Computed values

In3GaSe4 (I422) by r2SCAN+SOC (remark: doubtful: it includes the strain energy of another functional's geometry) -> energy of mixing from InSe and GaSe in the I4/mcm structure 42.40 meV/atom
InGa7Se8 (P-42m) by DFT-PBEsol (remark: doubtful: the cell and its end members may not have kept one structure) -> energy of mixing from InSe and GaSe in the I4/mcm structure 21.77 meV/atom